tetragonal Ag1 Al8 Ti2 in P4/mmm | EAM (force field) | C44: 32.49 GPa | ν (Hill average): 0.342 | polycrystalline P-wave velocity: 5.454 km s⁻¹ | polycrystalline transverse sound velocity: 2.670 km s⁻¹ | Debye temperature Θ_D from the average sound velocity: 341.3 K